Calculated properties

GGA-PBEsol predicts that t-phase (P42/nmc) Hf₀.₅Zr₀.₅O₂ with an uncompensated O-vacancy concentration of 1.56% of O sites (on a (001) polar-phase template at 0% epitaxial strain, in its own energetically favored orientation, one Hf₁₆Zr₁₆O₆₃ quasirandom configuration) (remark: not checked against measurements) has a mean optical permittivity of 5.56.